First-principles data

## Li2SrAg2P2 (space group R-3m), (10-11) surface, 3.7 Å film
rev-vdW-DF2 results
work function: 3.40 eV

## Cs$_{2}$PaF$_{7}$ (space group C2/c), neutral vacant fluorine site (Va$_{F}$) (site 1 of 4), pure-element reservoirs, 40-atom supercell
DFT (PBEsol) results
formation energy: 4.16 eV

## PtSnS (space group Pca2$_{1}$)
DFT (PBEsol) results
bulk modulus: 133 GPa

## HfIn2 (space group Cmmm), (010) surface, 13.5 Å film
rMS-RPBEl results
work function: 3.74 eV

## ZrNi$_{2}$Ga, slab cut parallel to the (110) plane, around 8 angstroms thick, outermost gallium swapped out for germanium
HSE03 results
theoretical band gap: 0.00 eV

## Zn$_{7}$S$_{6}$Te (space group P1)
r2SCAN meta-GGA results
theoretical widest gap near the Fermi level: 1.585 eV
theoretical gap between filled and empty levels: 1.585 eV

## VPtS2Se2 (space group C2/m), sheet, 1 layer
r2SCAN+D3(BJ) results
formation energy: -0.62 eV/atom

## ScAg$_{3}$As$_{2}$O$_{8}$ (space group C2/m)
WC results
remark: doubtful: it includes the strain energy of another functional's geometry
formation energy: -1.23 eV/atom